First-principles data

Crystal; System; Theory; Quadrupolar coupling constant C_Q for nitrogen-14 [MHz]; Spin density integrated over the atom's Voronoi cell [electrons]
wurtzite aluminium nitride; Al vacancy complexed with Sc incorporated on the Al sublattice, charge -1, spin 1, about Cs symmetry, nucleus: N with 3 Al at 1.87 to 1.89 Å, with the most spin, mean of 2 alike; r²SCAN on HSE06 geometries; 5.04; 0.767